Calculated properties

| formula | symmetry | system | functional | remark | energy of substitution [eV] |
|---|---|---|---|---|---|
| Cl1 Ga4 La3 | I4/mcm | substitutional S on the Cl site (S_{Cl}), 1 of 4 replaced | SevenNet-0 (machine-learned potential) | - | -0.46 |
| Al1 Mg5 Pt6 | Immm | substitutional Au on the Pt site (Au_{Pt}) (13-fold site), 1 of 12 replaced | r2SCAN meta-GGA | doubtful | 0.94 |